DFT results

diamond cubic Si, Al-vacancy complex, charge -2, spin 1/2, about C2h symmetry, nucleus: Si with 4 Si at 2.34 to 2.37 Å, 2.36 Å from the atom with the most spin, mean of 4 alike; PBEsol on HSE06 geometries; Voronoi atomic spin population ρ 0.020 electrons